Calculated properties

Within LDA, a (11-20)-oriented rhombohedral InGa₂Al₂Sb₅ surface (No. 160) (4.4 Å thick) (remark: doubtful: it includes the strain energy of another functional's geometry) is found to have a surface energy per unit area of 0.53 J m⁻².
Within PBE, a (100)-oriented orthorhombic TiTaSi₂ surface (No. 71) (5.4 Å thick) is found to have a WF of 4.15 eV.